## trigonal CdGeO6Te (space group P312)
PBEsol results
minimum optical phonon frequency ω_min at the Γ point (imaginary modes negative): 120.8 cm⁻¹
average ε∞: 4.228
n∞ (orientational average): 2.056
Δn (ne − no): -0.157

## CrB-type tantalum monoboride
rev-vdW-DF2 results
minimum optical phonon frequency ω_min at the Γ point (imaginary modes negative): 165.1 cm⁻¹

## tetragonal CdFr2H4 (space group I4/mmm), +5.4% [001]/[110] shear strain
r2SCAN results
remark: doubtful: two programs disagree under PBEsol
minimum optical phonon frequency ω_min at the Γ point (imaginary modes negative): -139.4 cm⁻¹

## CsRb2MnO4 (space group I-4)
HISS results
minimum optical phonon frequency ω_min at the Γ point (imaginary modes negative): 12.45 cm⁻¹